Calculated properties

With DFT (LDA), we obtain for In6AlAs4Sb3 (space group Imm2) a maximum first-shell bond length around indium of 2.764 Å.
Calculations on ordered In₀.₅Ga₀.₅Se (space group #23) (biaxially strained by -1% in the (001) plane) with DFT-PBE yield a maximum first-shell bond length around indium of 3.418 Å and a strain perpendicular to the (001) plane of 0.822 %.
With DFT (r2SCAN), we obtain for AuAg7InSn (space group Pm) (-0.8% uniaxial strain along [001]) a maximum first-shell bond length around indium of 3.165 Å and a mean transverse normal strain of 0.338 %.
Calculations on In₂Ga₃AlN₆ (space group #6) (biaxially strained by -0.75% in the (001) plane) with DFT-PBE yield a maximum first-shell bond length around indium of 2.187 Å and a strain perpendicular to the (001) plane of 0.366 %.
Calculations on ordered In₀.₂₅Ga₀.₇₅Se (space group #8) (uniaxial strain ε = +2.25% along [100]) with PBE+D3(BJ) yield a maximum first-shell bond length around indium of 2.634 Å and a mean transverse normal strain of -0.253 %.
Calculations on In2O3 (space group Pbcn) (+1% biaxial strain in the (001) plane) with DFT (r2SCAN) yield a maximum first-shell bond length around indium of 2.324 Å and a strain perpendicular to the (001) plane of -0.875 %.
With DFT-PBEsol, we obtain for ordered In₀.₅Ga₀.₅P (space group #8) (biaxially strained by -1% in the (001) plane) a maximum first-shell bond length around indium of 2.561 Å and a strain perpendicular to the (001) plane of 0.823 %.
With DFT-PBE, we obtain for InGaAlAs₃ (space group #44) (biaxially strained by -1.5% in the (100) plane) a maximum first-shell bond length around indium of 2.633 Å and a strain perpendicular to the (100) plane of 0.922 %.